{"compound": "reaction Ir(hfac)(CO)2* → Ir(hfac)(CO)* + CO* on Ir(100)", "system": "hfac: hexafluoroacetylacetonate", "method": "rev-vdW-DF2", "remark": "the barrier may be too low, as DFT didn't follow the whole path; it probably has a faster way to split", "Ir-C distance in the transition state (breaking bond) [Å]": 2.52, "magnitude of the transition state's imaginary frequency (rigid slab) [cm-1]": 117, "net Bader charge on the adsorbate in the transition state [e]": -0.62, "zero-point correction to the forward barrier [eV]": -0.01}